Mo(110) surface reaction step MoCl4(s) + Si(CH3)3(s) → MoCl3(s) + SiCl(CH3)3(s), with (s) denoting an adsorbed surface species; r²SCAN+rVV10//rev-vdW-DF2 (remark: this method puts whole depositions too far uphill); ΔE of reaction with adsorbates at infinite separation 2.06 eV
cyclo[C(C(CH3)2)CH(O)CHC(CH2)CHCH]* + O* → cyclo[C(C(CH2)(CH3))CH(O)CHC(CH2)CHCH]* + OH* on Ru(0001); rev-vdW-DF2 (remark: not checked against measurements); ΔE of reaction with adsorbates at infinite separation -0.03 eV
α-cristobalite SiO2(101) with 4.9 ≡Si-OH per nm² (one OH per surface Si bearing it), etch step (*CH2)(*O)2SiF + CH3F(g) → (*O)2SiF2 + *CH2(CH3) (CH3F breaking the Si-C back bond; CH2 in place of one of the site's O neighbours), surface unit cell of 1.63 nm²; HSE06-D3(BJ)//r²SCAN+rVV10 (remark: not checked against measurements; the product probably lies well above its usual form); energy of reaction, separated reactants to product -0.91 eV
H loss from CH3CH2C* to give CH3CHC* and H* on the Si-terminated (10-11) facet of hexagonal-phase MoSi2; RPBE//rev-vdW-DF2 (remark: not checked against measurements); ΔE of reaction with adsorbates at infinite separation -0.06 eV